Computed values

When Al2SiO5/GaN(0001) interface with a nearby oxygen vacancy (depth 4.8 Å in a-Al2SiO5 from interface 2 with the N face (000-1) of GaN, site with 3 Al neighbours) is calculated with r2SCAN meta-GGA (remark: one site in one model; shallow levels aren't counted; includes a wider rearrangement of the stack; a lower structure may be missing), the stable charge across the gap of GaN is 2 e.